First-principles data

TaNbW (space group Fmm2)
functional: Ziman's formula (on r2SCAN's electron-phonon coupling, with PBEsol's spin-orbit correction)
relative increase in electron-phonon resistivity with temperature at 300 K in r²SCAN (spin-orbit correction included, if any): 0.362 % per K

(30-1)-oriented Fe7Ni3 surface (space group C2/m)
functional: r2SCAN
surface energy: 2.3 J/m^2

RaGa2O4 (space group P63)
functional: Boltzmann equation in r2SCAN
off-diagonal share of the lattice thermal conductivity at 300 K from r2SCAN Boltzmann transport: 50.25 %
mean relative phonon linewidth at 300 K (r2SCAN): 4.7 %

Ti2Mo4Si5 (space group Ibam)
functional: r2SCAN, from the optical spectrum
intraband plasma energy ħω_p: 2.59 eV

Ta5Ge3B (space group P63/mcm)
functional: r2SCAN
shear modulus G: 123 GPa
modulus of elasticity in tension: 312 GPa

CuNpTe2 (space group P21/c)
functional: r2SCAN with independent particles and HSE06's gap, at long wavelengths
static birefringence Δn (IPA): 0.222
n(0) (IPA): 3.57

Ca2AsI (space group R-3m)
functional: r2SCAN
theoretical density: 3.77 g/cm³
energy relative to the most stable decomposition products: -45 meV per atom
cohesive energy per atom: 3.72 eV atom⁻¹

grossite CaAl4O7, temperature: 300
functional: Boltzmann equation in PET-MAD, on a structure that the potential relaxed and DFT didn't
relative coherence contribution to the lattice thermal conductivity at 300 K (BTE, machine-learned potential): 7.88 %
relative contribution of four-phonon processes to the scattering of heat-carrying modes at 300 K, from the Boltzmann transport equation with a machine-learned potential: 5.6 %
thermal-conductivity-weighted median phonon mean free path at 300 K from the BTE with a machine-learning interatomic potential: 24.5 nm
BTE-calculated a-axis lattice thermal conductivity κL at T = 300 K using a machine learning potential (MLP): 8.32 W/mK
κL along b at 300 K (BTE, MLIP): 5.93 W/mK
lattice thermal conductivity along [001] at 300 K obtained by solving the BTE with MLIP force constants: 10.50 W/mK

Zr3Bi (space group I-4)
functional: Meep, on r2SCAN
wire-grid polarisation extinction ratio for 365 nm light: 26.9 dB
optical transmission through the wire-grid polarizer (WGP) at 365 nm: 65 %

RbLi2BO3 (space group Pnma)
functional: DD-r2SCANH with spin-orbit coupling
calculated electronic band gap: 8.7 eV

Au8GeS6 (space group Pna21)
functional: r2SCAN
bulk modulus B: 31 GPa

Si3As4 (space group P-43m)
functional: r2SCAN+rVV10
max. principal κL (300 K, BTE, r2SCAN): 20.43 W/mK